* Cu₂HgIn₂S₅ (space group Cm), (0 1 0) slab, 7.9 Å thick film: r2SCAN+rVV10 surface energy 0.60 J/m2
* Hf₃C₂ (space group R3̄m): r2SCAN formation energy -0.94 eV/atom
* MgTl2SnTe4 (space group I-42m), neutral Sn interstitial, 32-atom cell: HSE06 theoretical widest gap near the Fermi level 0.458 eV, theoretical gap between filled and empty levels 0.458 eV
* Ca₂Au₄AgAl₃ (space group P4̄m2), point defect V_Au (q = 0) (site 1 of 3), 30-atom host supercell, chemical potentials taken from the elemental phases: SevenNet-l3i5 (machine-learned potential) formation energy 0.94 eV
* KNO₂ (space group P2₁/c), (0 0 1) slab, 6.7 Å thick film: HSE06 surface energy 0.10 J/m2
* PbSnO₃ (space group R3c): PBEsol elastic constant C44 63.60 GPa, Poisson's ratio (Hill average) 0.294, longitudinal speed of sound in a polycrystal 4.849 km/s, transverse speed of sound in a polycrystal 2.619 km/s, elastic Debye temperature 364.1 K
* Fe₅Ni₇ (space group C2/m), (1 0 0) slab, 15.8 Å thick film: PBEsol mean distance to the nearest neighbour 2.434 Å, distance between the film's outermost nuclei 14.01 Å, shortest distance between two atoms 2.415 Å
* Sr3Bi2O (space group Cmcm), (110) surface, 3.8 Å film: r2SCAN mean distance to the nearest neighbour 2.611 Å, distance between the film's outermost nuclei 3.038 Å, shortest distance between two atoms 2.213 Å
* MgTi (space group P4/nmm), (101) surface, 16.4 Å film: LDA (remark: doubtful: it includes the strain energy of another functional's geometry) surface energy 1.44 J/m2
* Zr₂TaS₆, sheet: HSE06 work function 5.22 eV
* RuSe₂ (space group C2/m), sheet, 2 layers thick: r2SCAN+D3(BJ) ionization energy 5.26 eV
* BaGa2Si2 (space group Cmcm), neutral Si vacancy, 30-atom cell: HSE06 density of states within about 0.4 eV of the Fermi level 0.216 states/eV per atom